Computed values

r²SCAN run on Ca3Sb2 (P-3m1, #164), carriers: electrons, per-atom: 0.05 finished: SC transition temperature (r2SCAN, electron-doped, 0.05 e⁻/atom) = 0.0 K, anisotropic Tc at a doping of 0.05 electrons per atom (r2SCAN) = 0.0 K, electron-phonon coupling strength calculated with r2SCAN for 0.05 added electrons per atom = 0.30, α²F-weighted log-average phonon energy from r2SCAN with 0.05 excess electrons per atom = 11.1 meV
PBEsol, with the gap widened to HSE06's run on MgBeSn2P4 (I-4, #82) finished: ion-clamped dielectric constant (Eg increased to the HSE06 value) = 9.0, static relative permittivity εr with the bandgap opened to match HSE06 = 11.4
HSE run on Na12Sr2Ca(CN2)9 (P-3m1, #164) finished: calculated bandgap energy = 4.40 eV
r²SCAN run on Sr2BiO4 (Pbam) finished: difference in reflectivity between polarization directions at a wavelength of 633 nm = 5 points, a* minus b* in the CIE L*a*b* colour space = -3.0